Calculated properties

Within r2SCAN, Li2MgBrCl3 [Amm2] is found to have a density of 2.597 g/cm³, a mean distance to the nearest neighbour of 2.548 Å, a lattice constant a of 3.688 Å, a lattice constant b of 10.64 Å, a lattice constant c of 7.312 Å and a mean distance from Br to its 4 nearest neighbours of 2.685 Å.
Mo4Sn3PbO16 [R3] was studied in PBEsol, where its energy of formation equals -1.81 eV per atom.
Within r2SCAN, the rhodium palladium platinum oxide Rh3PdPt2O6 [C2/m] is found to have a mean distance from Pd to its 2 nearest neighbours of 2.004 Å and a mean distance from Pt to its 2 nearest neighbours of 1.991 Å.
Within vdW-DF, the La-Cu-Ag compound La2CuAg [R3m] is found to have a volume of 31.2 Å³ per atom.